Calculations on Sn on Zn's site with added H (charge +1; 6.2 Å into the amorphous InGaZn4O7 from the interface; nearest its centre are O at 1.4 Å, O at 1.6 Å and H at 1.7 Å) in a stack of amorphous Al2O3 film on amorphous InGaZn4O7 with PBEsol on HSE06 geometries (remark: atoms' shifts narrowly missed their lab check; one small model of the interface; includes a wider rearrangement of the stack) yield a change in initial-state O 1s binding energy caused by the defect at one atom 3.5 Å from its centre of 0.42 eV, a change in initial-state Zn 2p binding energy caused by the defect at one atom 3.5 Å from its centre of 0.19 eV, a change in initial-state Zn 2p binding energy caused by the defect at one atom 3.7 Å from its centre of 0.32 eV, a change in initial-state In 3d binding energy caused by the defect at one atom 4.4 Å from its centre of -0.23 eV and a change in initial-state Zn 2p binding energy caused by the defect at one atom 4.6 Å from its centre of 0.32 eV.

Calculations on a Si dangling bond (backed by two Si and one Ge, a centre of the Pb family) near the interface of SiO2 on Si0.5Ge0.5(001) strained to Si (0.9 Å into the Si0.5Ge0.5 from interface 1, total charge 0, reaction: Si-H + H′2 → Si-H′ + HH′) with HSE06 (remark: one path at one site in one model; this method missed its lab check) yield an initial-state energy relative to the isolated neutral passivated site and gas-phase H2 of 0.14 eV and a saddle-point energy measured from the neutral passivated site and a gas-phase H2 molecule at infinite separation of 2.64 eV.